Calculated properties

- CaMg2As2 (space group P-3m1), biaxial ε∥ = +0.75%, (0001) plane: GGA-PBEsol (remark: without LO-TO splitting) highest zone-center phonon frequency 272 cm⁻¹